With rev-vdW-DF2, we obtain for detachment of the CCHCHCHCH ring from Mo(cyclo[CCHCHCHCH])(CO)2(NO)* on Mo(110), with the ring and Mo(CO)2(NO) both remaining adsorbed (remark: the barrier may be far too high, as the path may not begin at the reactant's lowest pose; DFT didn't follow the whole path) a breaking Mo-C bond distance at the TS of 2.36 Å, a magnitude of the TS imaginary frequency with the slab atoms held fixed of 89 cm⁻¹, a net QTAIM charge on the adsorbate in the transition state of -2.73 e and a ZPVE correction to the forward barrier height of -0.02 eV.